Simulation summary

formula; symmetry; system; measured; method; result
hexagonal CoRhAl6; P-6m2; -; -; PET-OMat-S (machine-learned potential); bulk modulus 128 GPa
tetragonal LaAgPb5; P4/mmm; -; -; PET-OMAD-S (machine-learned potential); formation energy -0.1 eV per atom
w-BN; -; (0001)-plane biaxial strain: -3%; unstrained BN (wurtzite, P63mc): a = 2.56, c = 4.23 Å, density 3.48 g/cm³ (300 K); DFT (PBEsol); "lattice constant a 2.466 Å; lattice constant c 4.219 Å; density 3.710 g/cm³; mean distance to the nearest neighbour 1.521 Å; shortest distance from N to its first shell of neighbours 1.521 Å; longest distance from N to its first shell of neighbours 1.573 Å"
monoclinic Na3Bi2; C2/c; -; -; DFT (PBEsol); volume 30 Å³ per atom
monoclinic In4GaAlSb6; Cm; +3% [100] uniaxial strain; -; DFT (PBEsol); volume 33 Å³ per atom
cubic MnCr2O4; F-43m; (001)-plane biaxial strain: +1%; unstrained MnCr2O4 (spinel, Fd-3m): density 4.97 g/cm³; DFT (PBEsol); "density 5.029 g/cm³; mean distance to the nearest neighbour 1.986 Å; shortest distance from O to its first shell of neighbours 1.981 Å; longest distance from O to its first shell of neighbours 2.010 Å; strain normal to the (001) plane -1.219 %"
tetragonal Sr2FeVO6; P4/mmm; under 8 GPa; -; DFT (PBEsol); change in volume -4.043 %
Sc2AlN3; I-4m2; -; -; DFT-LDA; "hole mass (harmonic mean over directions) 3.787 m_e; shear modulus (Hill average) 55.41 GPa; Young's modulus (Hill average) 149.8 GPa; elastic constant C11 281.3 GPa; elastic constant C12 76.51 GPa"